crystal & case & theory & remark & result \\
\hline
CpH adsorbed on Ru(0001), with a full layer of H in fcc hollows & coverage 0.99 per nm², intact & r2SCAN+rVV10 & - & deformation energy of the surface 0.00 eV; deformation energy of the adsorbate 0.00 eV; interaction energy of the deformed adsorbate and surface -0.53 eV; nonlocal dispersion term of the adsorption energy -0.37 eV \\
MeSH adsorbed on Si(100)-(2×1), with one OH and one H on each dimer, and every OH on the same side of the row & coverage 0.85 per nm², intact & r2SCAN+rVV10 & - & deformation energy of the surface 0.07 eV; deformation energy of the adsorbate 0.00 eV; interaction energy of the deformed adsorbate and surface -0.58 eV; nonlocal dispersion term of the adsorption energy -0.17 eV; zero-point energy change on adsorption 0.04 eV; highest harmonic wavenumber of the adsorbate 3151 cm-1 \\
fluorinated m-HfO$_2$(-111) (18.3 F/nm²) with adsorbed NH$_2$ & coverage 0.76 per nm², intact & r2SCAN+rVV10 & the surface is metastable, as it has a lower form; a bond of the surface opens & deformation energy of the surface 0.48 eV; deformation energy of the adsorbate 0.03 eV; interaction energy of the deformed adsorbate and surface -1.69 eV; nonlocal dispersion term of the adsorption energy -0.16 eV; zero-point energy change on adsorption 0.14 eV; highest harmonic wavenumber of the adsorbate 3532 cm-1 \\
CF2 adsorbed on α-cristobalite SiO2(101) with 4.9 single silanols per nm² & coverage 0.61 per nm², intact & r2SCAN+rVV10 & at best metastable, as a reacted form is lower in r2SCAN+rVV10 & deformation energy of the surface 0.05 eV; deformation energy of the adsorbate 0.01 eV; interaction energy of the deformed adsorbate and surface -0.47 eV; nonlocal dispersion term of the adsorption energy -0.10 eV; zero-point energy change on adsorption 0.04 eV; highest harmonic wavenumber of the adsorbate 1262 cm-1 \\
N$_2$O on hydroxylated α-Al$_2$O$_3$(0001) with 15.3 bridging OH per nm² & coverage 0.73 per nm², intact & r2SCAN+rVV10 & - & deformation energy of the surface 0.01 eV; deformation energy of the adsorbate 0.00 eV; interaction energy of the deformed adsorbate and surface -0.36 eV; nonlocal dispersion term of the adsorption energy -0.14 eV; zero-point energy change on adsorption 0.02 eV; highest harmonic wavenumber of the adsorbate 2353 cm-1 \\
ZrCl$_4$ adsorbed on fluorinated anatase TiO$_2$(101), with 5.2 terminal F and 5.2 bridging F per nm² & coverage 0.86 per nm², intact & r2SCAN+rVV10 & - & deformation energy of the surface 0.11 eV; deformation energy of the adsorbate 0.18 eV; interaction energy of the deformed adsorbate and surface -0.85 eV; nonlocal dispersion term of the adsorption energy -0.35 eV; zero-point energy change on adsorption 0.02 eV; highest harmonic wavenumber of the adsorbate 409 cm-1 \\
adsorbed OH on the NH-terminated TiN(111) surface, with NH groups occupying all of the next N positions & coverage 1.08 per nm², intact & r2SCAN+rVV10 & an idealized termination; a bond of the surface opens & deformation energy of the surface 2.86 eV; deformation energy of the adsorbate 0.01 eV; interaction energy of the deformed adsorbate and surface -5.81 eV; nonlocal dispersion term of the adsorption energy 0.02 eV; zero-point energy change on adsorption 0.09 eV; highest harmonic wavenumber of the adsorbate 3900 cm-1 \\
NH$_2$ on hydroxylated w-ZnO(0001) with 5.6 bridge-bonded OH per nm² & coverage 0.92 per nm², intact & r2SCAN+rVV10 & the gap nearly closes, so it's sensitive to the cell and method; the slab has an unscreened polarization field & deformation energy of the surface 0.94 eV; deformation energy of the adsorbate 0.01 eV; interaction energy of the deformed adsorbate and surface -1.88 eV; nonlocal dispersion term of the adsorption energy -0.14 eV; zero-point energy change on adsorption 0.17 eV; highest harmonic wavenumber of the adsorbate 3509 cm-1 \\